We ran r2SCAN+rVV10 on rev-vdW-DF2 geometries on an ordered monolayer of the phosphonic acid C8H19O3P (R-PO(OH)2 → RPO3H* + ½ H2, R = octyl) on clean nickel (111) surface (3.85 molecules/nm², 1 per cell) (remark: not checked against measurements; uncertain by about 0.2 μB) and found that its change in the ferromagnetic slab's spin magnetic moment on monolayer formation is 0.2 μB per molecule.
When an ordered monolayer of the phosphonic acid C18H39O3P (R-PO(OH)2 → RPO3* + H2, R = octadecyl) on bare Co(0001) (3.17 molecules per nm², 1 per cell) is calculated with BEEF-vdW on rev-vdW-DF2 geometries (remark: not checked against measurements; uncertain by about 0.2 μB), the change in the ferromagnetic slab's spin magnetic moment on monolayer formation is 0.4 μB per molecule.